the reaction Al(Cp)* → Al* + (Cp)* on Al-terminated D023-ZrAl3(110) was studied in harmonic transition-state theory on r2SCAN+rVV10//rev-vdW-DF2 (remark: the same calculation in rev-vdW-DF2 missed its lab check on barriers), where its 200 °C forward rate constant, log10(k/s⁻¹) equals 5.1, its 300 °C forward rate constant, log10(k/s⁻¹) equals 6.4, its 400 °C forward rate constant, log10(k/s⁻¹) equals 7.3, its log₁₀(k_−1/s⁻¹), reverse step, per site with θ = 1 for each reacting adsorbate, T = 300 °C equals 6.4 and its log10 of the probability of reaction per surface impingement from the gas at 300 °C equals 0.0.
Within DFT-HSE06, an O vacancy (charge +1; the missing O was bonded to 1 Ga and 2 Zn; nearest metals Ga at 1.6 Å, Zn at 1.9 Å, Zn at 2.1 Å, Ga at 2.9 Å and Zn at 3.4 Å) in a-GaZnO (Ga:Zn = 1:2) (remark: not checked against measurements; a learned potential made the glass) is found to have an energy above the average of the two neighbouring charge states (positive values indicate a form that is never stable) of 0.85 eV.
a regular Si-Si bond with added H and F near the interface of Si4O5N2 on Si(001) (depth in Si = 1.0 Å, relative to interface 1) was studied in DFT-HSE06 (remark: one site in one model), where its net spin polarization N↑ − N↓ in charge state +2 equals 0.00 Bohr magnetons.
Within r2SCAN with HSE06 band edges, interstitial palladium in MgSe8Zn7 [F-43m, cubic] (chemically ordered alloy) (remark: a lower state may be missing; a further charge may be stable) is found to have a lowest thermodynamically stable charge state of 0.00 e.
CF2 adsorbed on α-quartz SiO2(10-10) with 7.6 vicinal silanols per nm² (coverage 0.76 per nm², intact) was studied in HSE06-D3//r2SCAN+rVV10 (remark: the same calculation in r2SCAN+rVV10 missed its lab check; at best metastable, as a reacted form is lower in r2SCAN+rVV10), where its ΔE_ads (negative means binding) equals -0.41 eV.
Within rev-vdW-DF2, an ordered monolayer of the aminosilane C12H29NSi (O-H* + R-SiMe2(NMe2) → O-SiMe2R* + HNMe2, R = octyl) on 4H-SiC (0001) bearing a single OH on each uppermost Si atom (coverage 2.44 molecules nm⁻², 1 per surface cell) (remark: on the hexagonally stacked one of this polytype's two terraces) is found to have a n(gauche) for the tail bonds of 0 per cell, an average number of bonds between adsorbate and surface, Nb of 1 per molecule and a Si(molecule)–O(surface) bond length of 1.68 angstrom.
Within r2SCAN on r2SCAN+rVV10 geometries, a Mo atom (bonded to 5 Cl, and to Si and Co of the surface) of intact adsorbed MoCl5 on CoSi2(111) (bare, Si-Co-Si termination) (θ = 0.91 nm⁻²) (remark: at best metastable, as a reacted form is lower) is found to have a ground-state Bader charge of Mo of 1.44 e, a final-state partial charge on Mo from Bader analysis, including the charge of the core hole of 1.07 e, a Mo local magnetic moment (spin part, ground state) of 2.17 Bohr magnetons, a spin magnetic moment localised on the molybdenum site with the core-level vacancy present of 1.54 Bohr magnetons and an adsorbate's uptake of Bader electrons in response to core ionisation (overstates the charge transfer) of 1.16.
Within LAK on r2SCAN geometries, an In atom (with a share of the trapped electrons; neighbours O at 2.06, 2.09 and 2.13 Å; nearest metal Zn at 2.72 Å; 1.82 Å from the defect) at an O vacancy holding one H (charge -1; as H on metal; the missing O was bonded to 1 In and 2 Zn; nearest metals Zn at 1.6 Å, Zn at 1.8 Å, In at 1.8 Å, Zn at 2.8 Å and In at 2.9 Å) in amorphous In-Ga-Zn oxide (In:Ga:Zn = 1:1:4) (remark: such values missed their lab check, which had only other elements; a learned potential made the glass; metals trap two of the electrons, and in HSE06 such forms are almost never as stable as charge +1) is found to have an indium-115 quadrupolar coupling C_Q of -194 MHz and a quadrupole asymmetry parameter η of 0.67.
A Cl atom (in Cl3Si; bonded to Si; one of 3 alike) of reacted SiCl4 (split into Cl3Si (on O) and Cl (on Al)) on α-Al2O3(1-102) after hydroxylation, with 4.1 OH/nm² in terminal and 4.1 OH/nm² in bridging positions (θ = 0.82 nm⁻²) was studied in PBEsol ΔSCF on r2SCAN+rVV10 geometries (remark: not checked against measurements; other products may be lower), where its Cl 2p3/2 binding energy shift relative to Cl bonded to Si in gas-phase SiCl4 equals -0.76 eV.
Within r2SCAN+rVV10, polar o-Hf0.5Zr0.5O2 with 3.12% of the cations replaced by Sr and 1.56% of the O sites left vacant as compensation ((111)-oriented film at -1% epitaxial strain, biaxial, one Zr16Hf15SrO63 special quasirandom structure, uniform switching through the t-phase) (remark: not checked against measurements) is found to have a switching barrier Eb of 62.2 meV per formula unit, an energy of the switched state referenced to the as-built state, dopants staying on the same sites of 36.5 meV per formula unit, a spontaneous polarisation along c, taken as half the switched charge of 50.7 μC/cm² and a Ps along the film normal of 29.9 μC/cm².
Within DFT-r2SCAN, an O atom (neighbours Ga at 1.87 Å (which has 5 O), Ga at 1.88 Å (5 O), In at 2.07 Å (6 O); 3.24 Å from the defect) at an O vacancy holding one H (charge +1; as H on metal; the missing O was bonded to 2 In and 1 Ga; nearest metals Ga at 1.9 Å, In at 2.7 Å, Ga at 3.0 Å, Ga at 3.2 Å and In at 3.2 Å) in a-InGaO (In:Ga = 1:2) (remark: not checked against measurements; a learned potential made the glass; without the cell's charged background, about 0.2 eV higher per unit of positive charge; with the core hole its sign may differ) is found to have an initial-state chemical shift of the O 1s binding energy from its mean in the defect-free film of -1.01 eV and an O 1s binding energy shift in the initial-state approximation, relative to the same atom without the defect of -0.45 eV.
Within rev-vdW-DF2, a 4-atom Pd nanocluster on a single-layer 1T-HfS2 nanosheet (non-reacted adsorption configuration) (remark: the same calculation in r2SCAN+rVV10 missed its lab check) is found to have a heaped or upright minus flat-lying energy difference of 1.23 eV.
Within HSE06 ΔSCF on r2SCAN geometries, a defect pair of sulfur incorporated on the oxygen sublattice and sulfur incorporated on the oxygen sublattice in monoclinic HfO2 [P2_1/c, monoclinic] (charge 0, on the O site with 3 Hf at 2.04 to 2.14 Å, atom: S with 5 Hf at 2.39 to 3.25 Å, 7 O at 2.72 to 3.02 Å and 1 S at 2.92 Å, part of the defect) (remark: such values missed their lab check, which had only other elements) is found to have a ΔEB(S 2p) relative to S_O (q = 0) of 0.09 eV.
the reaction Ta(NH3)(Cp)* → Ta(NH2)(Cp)* + H* on N-terminated ε-TaN(10-11) was studied in harmonic transition-state theory on RPBE//rev-vdW-DF2 (remark: the barrier may be far too high, as the path may not begin at the reactant's lowest pose), where its 200 °C forward rate constant, log10(k/s⁻¹) equals 11.4, its 300 °C forward rate constant, log10(k/s⁻¹) equals 11.9, its 400 °C forward rate constant, log10(k/s⁻¹) equals 12.3 and its log₁₀(k_−1/s⁻¹), reverse step, per site with θ = 1 for each reacting adsorbate, T = 300 °C equals -4.1.
Within RPBE on rescaled r2SCAN geometries, a freestanding 1.12-nm-thick (101)-oriented thin film of Al2Cu [I4/mcm, tetragonal] (18 atomic planes, both surfaces ending in Al 0.34 Å above the adjacent Cu plane as cut, ordered O overlayer adsorbed on the upper surface at a coverage of 4.3 atoms nm⁻²) is found to have a DOS(EF) normalised by the number of atoms in the conductor of 0.359 states/(eV atom).
The etch step *Zr + *OH + HCl(g) + H2O(g) → *Zr-Cl + H2O(g) + H2O(g) (HCl turning OH into H2O, with H2O as the proton's relay) on hydroxylated monoclinic ZrO2(001), with 7.5 bridging OH per nm² (1.07 nm² cell) was studied in r2SCAN+rVV10 (remark: not checked against measurements; no saddle was found), where its energy barrier measured from the path's initial state equals 0.00 eV.
the aqueous cleavage of the Si-H bond of Si-H at a corner of a ten-atom cage cut from silicon and capped with H, as on a (111) face (a cluster model of silicon) by OH⁻ with N(CH3)4⁺ (3 further explicit waters, etchant at 1 mol/L, its parts already together, associative path) was studied in ωB97M-V/C-PCM//B3LYP-D4 (remark: this method missed its lab check), where its G_rel of the reactant complex (RC) at 25 °C, with the infinitely separated reactants set to zero equals 37.8 kJ/mol, its Gibbs free energy of the first transition state (Si-O bond formation) relative to the separated reactants at 25 °C equals 46.6 kJ/mol, its relative free energy ΔG of the adduct IM1 at 25 °C (separated reactants taken as zero) equals 9.3 kJ/mol, its Gibbs free energy change ΔG on going from the separated reactants to the second TS (Si–H scission) at 25 °C equals 72.7 kJ/mol, its relative free energy of the bond-cleaved second intermediate bearing a new group on its center (25 °C, sum of isolated reactants set to zero) equals 56.4 kJ/mol and its product-complex free energy at 25 °C, referenced to the free reactants equals -71.5 kJ/mol.
Within rev-vdW-DF2, NH3 adsorbed on the (111) surface of Ir precovered with 2.5 Me-amd per nm² (1.61 nm² cell, Me-amd: N,N'-dimethylacetamidinate) (remark: this method missed its lab check on clean surfaces; the clean surface's cell may differ in width) is found to have a ΔΔE_ads vs. clean surface (positive = weaker binding) of 0.49 eV.
An O atom (bonded to 1 In, 2 Ga and 1 Zn; to 1 In and 2 Ga without the defect; 2.95 Å from the defect) at an O vacancy with one H 4.2 Å away (charge -1; as H on metal; the missing O was bonded to 2 In and 1 Zn; the metals nearest to the vacant site are In at 1.6 Å, In at 1.8 Å, Zn at 2.2 Å, Zn at 2.6 Å and In at 3.4 Å) in low-density amorphous structure of InGaZnO4 at 5.24 grams per cubic centimetre was studied in DFT-r2SCAN (remark: not checked against measurements; a learned potential made the glass; metals trap two of the electrons, and in HSE06 such forms are almost never as stable as charge +1; without the cell's charged background, about 0.2 eV higher per unit of positive charge; with the core hole its sign may differ), where its initial-state chemical shift of the O 1s binding energy from its mean in the defect-free film equals 0.49 eV and its O 1s binding energy shift in the initial-state approximation, relative to the same atom without the defect equals 0.52 eV.
the gas-phase oxidative addition Rh(hfac)(CO)2 + HI → RhH(hfac)I(CO)2, hfac = 1,1,1,5,5,5-hexafluoropentane-2,4-dionate (hfac: hexafluoroacetylacetonate) was studied in transition-state theory with Eckart tunneling on PBE0-D3(BJ)//ωB97X-D3(BJ) (remark: the same calculation in ωB97M-V missed its lab check on rates; may be far slower at low pressure), where its log₁₀ of the second-order rate constant (cm³ molecule⁻¹ s⁻¹) in the infinite-pressure limit at 100 °C equals -18.7, its log₁₀ of the second-order rate constant (cm³ molecule⁻¹ s⁻¹) in the infinite-pressure limit at 200 °C equals -17.7, its log₁₀ of the second-order rate constant (cm³ molecule⁻¹ s⁻¹) in the infinite-pressure limit at 300 °C equals -17.0 and its log₁₀ of the second-order rate constant (cm³ molecule⁻¹ s⁻¹) in the infinite-pressure limit at 400 °C equals -16.5.
Within DFT-r2SCAN, substitutionally Al-doped w-CdS (P6_3mc), Al on 6.25% of the Cd sites, 1.2×10²¹ cm⁻³ (ordered neutral dopants, undoped-host lattice (r2SCAN+rVV10), site sym. 3m) (remark: not checked against measurements) is found to have an interatomic distance from Al averaged over its first nearest neighbors (1NN) of 2.301 angstrom, a minimum nearest-neighbor bond length d_min of Al of 2.290 angstrom, a largest first-shell Al–neighbor separation of 2.305 angstrom, an Al off-center displacement of 0.01 angstrom and an average first-shell distance around the replaced atom in the undoped lattice of 2.534 angstrom.
the reaction cyclo[CH(Si)CHCHCHCH]* → (Cp)* + Si* on Si-terminated HfSi(210) (axes b < c < a) was studied in rev-vdW-DF2 (remark: the barrier may be too low, as DFT didn't follow the whole path), where its breaking Si-C bond distance at the TS equals 2.39 angstrom, its abs(ν_imag) at the TS, rigid slab equals 41 cm^-1, its net Bader charge of the adsorbate at the transition state equals -0.57 e and its zero-point energy correction to the forward activation energy equals -0.02 eV.
Within r2SCAN+rVV10, the band of the O-H stretch of hydrogen-bonded OH bonded to Hf and two La (one mode per cell) at the reacting site before the step O-H* + O-HfCl3* → (O)2HfCl2* + HCl (earlier: HfCl4 binds at O-H and loses Cl as HCl) on hydroxylated hexagonal La2O3(0001) surface with 10.0 OH/nm² (1.2 nm² supercell) (remark: such values missed their lab check in r2SCAN+rVV10; one of several forms of this termination; rough for a hydrogen-bonded group) is found to have an anharmonic vibrational frequency in the Morse approximation of 3404 cm^-1.
Within DFT-r2SCAN, an O atom (neighbours Ga at 1.84 Å (which has 5 O), Ga at 2.01 Å (6 O), In at 2.14 Å (5 O), In at 2.33 Å (5 O); 2.84 Å from the defect) at an O vacancy holding one H (charge +1; as H on metal; the missing O was bonded to 4 In; nearest metals In at 2.2 Å, In at 2.4 Å, In at 2.6 Å, In at 2.7 Å and Ga at 2.9 Å) in amorphous In-Ga oxide (In:Ga = 3:1) (remark: not checked against measurements; a learned potential made the glass; without the cell's charged background, about 0.2 eV higher per unit of positive charge; with the core hole its sign may differ) is found to have an initial-state chemical shift of the O 1s binding energy from its mean in the defect-free film of 0.34 eV and an O 1s binding energy shift in the initial-state approximation, relative to the same atom without the defect of 0.33 eV.
Within PBEsol on HSE06 geometries, vanadium incorporated on the silicon sublattice in β-N4Si3 [P6_3/m, hexagonal] (charge 0, spin 1/2, about Cs symmetry, nucleus: Si with 4 N at 1.72 to 1.73 Å, 3.08 Å from the atom with the most spin) (remark: the isotropic part lacks core polarization) is found to have an isotropic ²⁹Si hyperfine parameter A_iso of -17.7 MHz and an axial spin-dipolar term b of the ²⁹Si A-tensor (A∥ = a_iso + 2b) of -1.42 MHz.
Within rev-vdW-DF2//r2SCAN+rVV10, the reaction RuO4 → RuO3* + O* (dissociative adsorption) on clean Rh(111) (surface cell area 0.99 nm²) (remark: r2SCAN+rVV10 missed its lab check on barriers; a barrierless path may exist; its electronic state is in doubt; r2SCAN+rVV10's magnetism here may be an artefact) is found to have an activation energy from the adsorbed state of 0.57 eV, a relative energy of the transition state (zero = separated reactants) of -2.36 eV and a reverse activation energy of 0.95 eV.
Within DFT-PBEsol, an ordered alloy with antimony at a site fraction x = 1/16 on the tungsten sublattice of W [Im-3m, cubic] (W15Sb cell in Pm-3m, no net charge) is found to have an average lattice parameter a referred to the host unit cell of 3.167 angstrom.
An O atom (bonded to 4 In at 2.13 to 2.29 Å) (the lower in coupling of 2 such) in am-In2O3 (quenched sample no. 7, free of defects) was studied in DFT-r2SCAN (remark: such values missed their lab check; a learned potential made the glass), where its ¹⁷O quadrupolar coupling constant C_Q equals -1.99 MHz and its quadrupole asymmetry parameter η equals 0.73.
Within DFT-r2SCAN, a Zn atom (bonded to 5 O; 3.46 Å from the defect) at an O vacancy (charge 0; the missing O was bonded to 2 Ga and 1 Zn; nearest metals Ga at 1.5 Å, Ga at 1.5 Å, Zn at 2.0 Å, Ga at 2.9 Å and Zn at 3.5 Å) in non-crystalline In–Ga–Zn oxide with [In]:[Ga]:[Zn] = 1:3:2 (remark: not checked against measurements; a learned potential made the glass; with the core hole its sign may differ) is found to have an initial-state chemical shift of the Zn 1s binding energy from its mean in the defect-free film of 0.12 eV and a Zn 1s binding energy shift in the initial-state approximation, relative to the same atom without the defect of -0.03 eV.
Within HSE06 on r2SCAN geometries, gallium interstitial in amorphous La2O3 (in charge state +3, EF = (E_VBM + E_CBM)/2, averaged over the most favourable site per cell) (remark: not checked against measurements; a learned potential made the glass; the glass settled further in some cells; this method may prefer other sites) is found to have a solution energy relative to a free Ga atom of -5.00 eV.
the second intermediate in the aqueous oxidation of the Si-Si bond of SiH2(NH2)-SiH3 (a cluster model of silicon-rich nitride) by H2O2 (3 further explicit waters, etchant at 1 mol/L, multistep oxidation; at this point: adduct) was studied in B3LYP-D4/C-PCM, where its length of the Si–Si bond to the leaving group equals 2.355 angstrom, its internuclear separation R(Si–O) of the new bond equals 1.796 angstrom and its ∠(new ligand–central atom–leaving group) equals 98 °.
Within r2SCAN with half a core hole, an O atom (neighbours Ga at 1.91 Å (which has 5 O), In at 2.07 Å (5 O), In at 2.15 Å (6 O)) in non-crystalline In–Ga–Zn oxide with [In]:[Ga]:[Zn] = 3:1:1 (pristine structure from quench run 5, 1 eV line broadening, absolute energy scale set by the measured peak of ZnO) (remark: not checked against measurements; a learned potential made the glass) is found to have a peak absorption cross section at the oxygen K edge (1st peak out of 4) of 0.80 Mb, a σ_peak (O K-edge, 2nd of 4 peaks) of 0.95 Mb, an O K-edge XANES intensity at the top of peak 3 of 4 (as a cross section) of 0.84 Mb and a maximum cross-section of the 4th of 4 peaks in the O K-edge absorption spectrum of 0.50 Mb.